Simulation summary

Formula & Symmetry & Case & Functional & Energy relative to the R3m order [meV/atom] \\
\hline
ordered AlSb₀.₅P₀.₅ & P4̄m2 & ordering with Pm symmetry, 67% of pairs unlike & DFT (PBEsol) & -14.94 \\